near-interface V_Ge at SiO2/relaxed Si0.25Ge0.75(001), at a depth of 6.1 Å in the Si0.25Ge0.75 from interface 2, with 3 Ge + 1 Si as nearest neighbors
functional: HISS
remark: one site in one model; not converged with the cell's size; the same calculation in HSE06 missed its lab check
transition level above valence band of Si0.25Ge0.75 (+1/0): 0.16 eV